First-principles data

Within hybrid DFT (HSE06), sulfur replacing oxygen (next to 2 Ir and 1 Mg) in MgIrO$_4$ (Pnc2) (1 in 16) (remark: doubtful: the cells may be in different spin or electronic states, so their differences needn't come from the stated change) is found to have a substitution energy of 0.58 eV.

Ta$_7$PbW$_8$ (Amm2) (middle pair) was studied in EAM (force field), where its interaction energy of the pair (negative for attraction) equals -0.404 eV.

Within DFT (r2SCAN), PtPd$_2$Al (Fmmm) is found to have a lattice constant a of 7.570 Å, a lattice constant b of 7.705 Å and a lattice constant c of 8.028 Å.

Within r²SCAN+D3(BJ), the ScPd$_5$Ag$_2$(100) surface (I4/mmm) (4.0 Å film) is found to have a surface energy of 1.91 J/m2.